{"formula": "trigonal Ga16AsN15", "sg": "P3m1", "xc": "r2SCANh", "computed band gap with SOC [eV]": 1.58, "ρ [g/cm^3]": 6.13, "ΔE vs. competing phases [meV atom⁻¹]": 105}